HfNi4P2 in #136 | RPBE (remark: −0.84 eV on another face) | adsorption energy of H less that of CH3 by RPBE: -1.16 eV